Calculated properties

CaRhGa4 [Pmma] / DFT (r2SCAN) / interband ε2 (0.5 eV): 36 / interband ε2 (0.75 eV): 22 / interband ε2 (1 eV): 16 / interband ε2 (1.25 eV): 18 / interband ε2 (1.5 eV): 24 / interband ε2 (2 eV): 34